| Compound | Symmetry | Case | Method | Result |
|---|---|---|---|---|
| GeRuSi | F-43m | - | GGA-PBE | density of states within about 0.2 eV of the Fermi level 0.771 states/eV per atom; mean Fermi velocity 4.800 10⁵ m/s |
| Mg5ZnO6 | P2/m | -2.4% uniaxial strain along [001] | GGA-PBE | lowest optical phonon at the zone centre (negative if imaginary) 145.5 cm⁻¹; mean electronic relative permittivity 3.433; long-wavelength refractive index (mean over directions) 1.853 |